Calculated properties

formula, case, functional, remark, stable charge across the gap of amorphous InGaZn4O7 [e]
oxygen vacancy (V_O) close to the interface between amorphous Al₂O₃ and amorphous InGaZn₄O₇, "mixed Al/Zn coordination (2 Al, 1 Zn), 0.7 Å inside a-Al₂O₃ from interface 1", TASK, one site in one model; shallow levels aren't counted; includes a wider rearrangement of the stack; a lower structure may be missing, 2
O-deficient site (V_O) with added H close to the a-HfO₂/a-InGaZn₄O₇ interface, "a-HfO₂ side of interface 1, d = 1.8 Å", r2SCAN, one site in one model; shallow levels aren't counted; the passivant doesn't stay bonded at the defect, 3